compound	symmetry	theory	computed least direct gap by G0W0 with spin-orbit coupling [eV]	computed excess of the least direct gap over the band gap by G0W0 with spin-orbit coupling [eV]
BAsO3	Pna21	G0W0@r2SCAN (with r2SCAN's spin-orbit coupling added)	8.15	0.19
Ga5AsTe4	R3m	G0W0@r2SCAN (with r2SCAN's spin-orbit coupling added)	1.53	0.58
calcite-type aluminium orthoborate	-	G0W0@r2SCAN	9.58	0.13
Y2Zr2O7	Fd-3m	G0W0@r2SCAN (with r2SCAN's spin-orbit coupling added)	4.96	0.02